## reaction CuO(Cp)* → CuO* + (Cp)* on Cu(111)
r2SCAN+rVV10//rev-vdW-DF2 results
remark: this method puts whole depositions too far uphill
reaction energy (each species adsorbed separately): 0.29 eV

## Cl on O's site in amorphous InGaZnO4 (cooled at 270 K/ps), mean over sites, Fermi level at the conduction band minimum, against ½Cl2 and ½O2
HSE06 (relaxed in HSE06) results
remark: a learned potential made the glass; not checked against measurements
formation energy (charge +1): 1.85 eV

## Si-I, (Au$_{\mathrm{Si}}$–Ga$_{\mathrm{Si}}$) defect complex, in its lowest form at each charge
HSE06 hybrid DFT results
remark: the spin is unsure
lowest principal value of the elastic dipole (positive if it expands the crystal) (charge 0): -1.6 eV
middle principal value of the elastic dipole (positive if it expands the crystal) (charge 0): 7.7 eV
highest principal value of the elastic dipole (positive if it expands the crystal) (charge 0): 7.7 eV

## low-cristobalite SiO$_2$(101) with 4.9 single silanol groups per square nanometre, reaction O-H* + SiMe3Cl + NH3 → O-SiMe3* + NH3·HCl (first ligand exchange), 1.63 nm² cell
RPBE//r2SCAN+rVV10 results
remark: r2SCAN+rVV10 missed its lab check on barriers; a higher saddle may lie on the way; the saddle covers only a later part of the step; the saddle covers only part of the step
reverse barrier (from the adsorbed products): 1.28 eV

## clean C54-TiSi$_2$(001), C atom (bonded to 3 H and N; C-N 1.46 Å; one of 5 alike) of intact adsorbed SiH(NMe2)3, coverage 0.64 per nm²
r2SCAN on r2SCAN+rVV10 geometries results
remark: the thin slab distorts; the surface is metastable, as it has a lower form; the hole is probably overscreened in this small cell
Bader charge of C (with the core hole, counting its charge): -0.77 e
adsorbate's gain of Bader electrons with the core hole (which overstates the charge transfer): 0.36

## alpha-GaN, (O$_{\mathrm{N}}$–H$_{\mathrm{i}}$) defect complex, net spin 1 μB at charge +1 and 0 μB at charge 0, in a metastable form at charge 0
HSE06 hybrid DFT results
remark: one charge is never the lowest (negative U); the pair isn't bound at some charges; such values missed their lab check
relaxation energy (charge +1, from the geometry of charge 0): 1.00 eV
Huang Rhys factor (charge +1, from the geometry of charge 0): 23
effective phonon energy (charge +1, along the +1/0 configuration coordinate): 39 meV
relaxation energy (charge 0, from the geometry of charge +1): 0.59 eV
Huang Rhys factor (charge 0, from the geometry of charge +1): 16
effective phonon energy (charge 0, along the +1/0 configuration coordinate): 31 meV

## am-In$_2$O$_3$, O atom (neighbours In at 2.09 Å (which has 5 O), In at 2.15 Å (5 O), In at 2.19 Å (5 O), In at 2.31 Å (6 O)), defect-free, quenched sample 7
HSE06 ΔSCF on r2SCAN geometries results
remark: not checked against measurements; a learned potential made the glass
core-level O 1s binding-energy shift (relative to its element's mean in the defect-free film): 0.08 eV

## aqueous equilibrium [TeO(OH)$_5$]⁻ + C$_4$H$_6$O$_6$ ⇌ [Te(C$_4$H$_3$O$_6$)(OH)$_4$]⁻ + 2 H$_2$O, ligand, in any protonation state: L-tartrate
ωB97M-V/C-PCM//B3LYP-D4 with no outer waters results
remark: not checked against measurements, and ωB97M-V/SMD's mean absolute error on binding constants is 9.3 log units
log10 of the equilibrium constant at 25 °C: 9.5

## extra Ge atom in amorphous phosphosilicate with eight Si per P, charge +1, mean over cells' lowest sites
r2SCAN meta-GGA results
remark: this method missed its lab check; the glass is a bond-switching model
distance from Ge to its nearest atom: 1.95 Å

## O-site N in amorphous Ga-Zn mixed oxide ([Ga]:[Zn] = 1:2), at an O site originally bonded to Ga at 1.77 Å, Zn at 1.90 Å, Zn at 1.96 Å
r2SCAN meta-GGA results
remark: a learned potential made the glass; not checked against measurements, and a related check on crystals missed; a single hole may be bound too weakly; one site in one model
effective correlation energy U: 0.31 eV

## bare NiSi(010), in the setting Pnma, whose b is the shortest axis, F atom (bonded to C; one of 3 alike) of intact adsorbed CF3, coverage 0.89 per nm²
RPBE ΔSCF on r2SCAN+rVV10 geometries results
remark: not checked against measurements; the thin slab distorts; the surface is metastable, as it has a lower form; at best metastable, as a reacted form is lower
core-level F 1s binding-energy shift (relative to F bonded to H in gaseous HF, after adding the adsorbate-free surface's work function): -3.16 eV

## bare In$_{0.5}$Ga$_{0.5}$As (110) substrate, N atom (bonded to 2 C and Si, and to In of the surface) of intact adsorbed SiMe2(NMe2)2, coverage 0.69 per nm²
PBEsol ΔSCF on r2SCAN+rVV10 geometries results
remark: not checked against measurements; the alloy is an ordered stand-in
core-level N 1s binding-energy shift (relative to N bonded to 2 C and Si in gaseous SiMe2(NMe2)2): 0.27 eV

## fully NH-covered TiN(111), with NH on the N sites that continue the bulk lattice, F atom (bonded to Ti of the surface) of adsorbed atomic F, coverage 1.08 per nm²
r2SCAN+rVV10 results
remark: an idealized termination; a bond of the surface opens
bond length F-Ti (to the surface): 1.79 Å
height above the adsorbate-free surface's top heavy atom: 2.5 Å

## aqueous cleavage of the Ge-Si bond of Ge(OH)2-Si on an edge of a ten-atom cage cut from silicon and capped with H, as on a (100) face, with Si elsewhere (a cluster model of SiGe) by water, 3 further explicit waters, in pure water, direct path with no adduct
ωB97M-V/SMD//B3LYP-D4 results
remark: this method missed its lab check
electronic energy of the reactant complex relative to the separated reactants: -46.4 kJ/mol
electronic energy of the intermediate relative to the separated reactants (with the bond broken and a new group on the center): 74.3 kJ/mol
electronic energy of the second transition state relative to the separated reactants (H transfer): 90.8 kJ/mol
electronic energy of the product complex relative to the separated reactants: -33.9 kJ/mol

## β-Si$_3$N$_4$ [P6$_3$/m, no. 176], (C$_{\mathrm{N}}$–Si$_{\mathrm{N}}$) defect complex, charge +1, spin 1/2, on the N site with 3 Si at a mean 1.73 Å and the N site with 3 Si at a mean 1.73 Å, about C1 symmetry, nucleus: Si with 1 C at 1.88 Å and 3 Si at 2.21 to 2.32 Å, part of the defect and with the most spin
PBEsol on HSE06 geometries results
remark: this charge is never the stable one; the isotropic part lacks core polarization
isotropic ²⁹Si hyperfine coupling a: -10.8 MHz
axial ²⁹Si hyperfine coupling b (A∥ = a + 2b): -49.7 MHz

## product complex of the gas-phase abstraction Pt(MeCp)(CH3)3 + O → Pt(MeCp)(CH2)(CH3)2 + OH, triplet
r2SCAN-D4//ωB97X-D3(BJ) results
remark: not checked against measurements
enthalpy at 298 K relative to the separated reactants: -73.2 kJ/mol

## amorphous In-Ga oxide (In:Ga = 1:5), O atom (neighbours Ga at 1.86 Å (which has 5 O), Ga at 1.89 Å (5 O), In at 2.11 Å (6 O)), defect-free, quenched sample 4, 1 eV broadening, energy scale calibrated to ZnO's measured peak
r2SCAN with half a core hole results
remark: such values missed their lab check; a learned potential made the glass
onset of the O K-edge absorption (where the cross-section reaches 0.25 Mb): 532.29 eV
centroid of the O K-edge absorption (over 528 to 548 eV): 539.60 eV
peak energy of the O K-edge absorption (1st of 3 peaks): 534.8 eV
peak energy of the O K-edge absorption (2nd of 3 peaks): 540.5 eV
peak energy of the O K-edge absorption (3rd of 3 peaks): 541.7 eV

## monoclinic HfO2 [P21/c], La on Hf's site next to W on Hf's site, charge -2, spin 3/2, about C1 symmetry, nucleus: Hf with 7 O at 2.03 to 2.27 Å, 3.35 Å from the atom with the most spin
HSE06 hybrid DFT results
remark: hardly checked against measurements for such a metal; the isotropic part lacks core polarization
principal ¹⁷⁷Hf hyperfine value (smallest in size): 5.31 MHz
principal ¹⁷⁷Hf hyperfine value (middle in size): 5.87 MHz
principal ¹⁷⁷Hf hyperfine value (largest in size): 6.07 MHz

## 4H-SiC, Pt$_{\mathrm{i}}$, 4H polytype, charge -1, spin 1/2, about C1 symmetry, nucleus: Pt with 3 C at 2.01 to 2.30 Å and 5 Si at 2.13 to 2.60 Å, part of the defect, 2.13 Å from the atom with the most spin
r2SCAN on HSE06 geometries results
remark: transition-metal guests' couplings missed their lab check; in a test radical the isotropic part was over 25% off the all-electron value
isotropic ¹⁹⁵Pt hyperfine coupling a: -23.6 MHz
axial ¹⁹⁵Pt hyperfine coupling b (A∥ = a + 2b): 17.6 MHz

## diamond-cubic Ge [Fd-3m], In on Ge's site next to N on Ge's site, at the measured lattice, charge -1, spin 1/2, about C3v symmetry
HSE06 hybrid DFT results
remark: the cell is far too small for this state; sensitive to the k-mesh
net spin on all the Ge atoms: 0.92 electrons
net spin on all the In atoms: 0.03 electrons
net spin on all the N atoms: 0.06 electrons

## interstitially incorporated Mg in amorphous Ta$_{75}$Si$_{25}$, relaxed from the largest voids, mean over sites
PBEsol on r2SCAN geometries results
remark: the same calculation in r2SCAN missed its lab check; a learned potential made the glass; other atoms move most in some hops; single hops understate the barrier to diffusion
barrier of the easiest single hop: 0.95 eV
solution energy at the easiest hop's saddle (against bulk Mg): 3.40 eV

## gas-phase reaction TiBr$_4$ + CH$_3$CH$_2$OH → Ti(CH$_3$CH$_2$O)Br$_3$ + HBr
ωB97M-V//ωB97X-D3(BJ) results
remark: this method missed its lab check on transition metals' reaction enthalpies
reaction enthalpy at 298 K: -29.0 kJ/mol
Gibbs energy of reaction at 100 °C and 1 bar: -28.9 kJ/mol
Gibbs energy of reaction at 200 °C and 1 bar: -28.4 kJ/mol
Gibbs energy of reaction at 300 °C and 1 bar: -27.9 kJ/mol
Gibbs energy of reaction at 400 °C and 1 bar: -27.4 kJ/mol

## ordered Hf$_{0.5}$Zr$_{0.5}$O$_2$ [Pc, no. 7], (Al$_{\mathrm{Hf}}$–N$_{\mathrm{O}}$) defect complex, polar orthorhombic phase, Hf and Zr in alternate (001) planes, charge +3, spin 1/2, on the O site with 2 Hf and 1 Zr at a mean 2.11 Å, about C1 symmetry, nucleus: O with 1 N at 1.32 Å, 1 Hf at 2.16 Å and 1 Zr at 2.54 Å, 1.32 Å from the atom with the most spin
r2SCAN on HSE06 geometries results
remark: in a test radical the isotropic part was over 25% off the all-electron value
isotropic ¹⁷O hyperfine coupling a: -33.5 MHz
axial ¹⁷O hyperfine coupling b (A∥ = a + 2b): -40.5 MHz

## SiMe3Cl adsorbed on bare Ag(111), coverage 0.87 per nm², intact
r2SCAN+rVV10 results
deformation energy of the surface: 0.01 eV
deformation energy of the adsorbate: 0.01 eV
interaction energy of the deformed adsorbate and surface: -0.56 eV
nonlocal dispersion term of the adsorption energy: -0.38 eV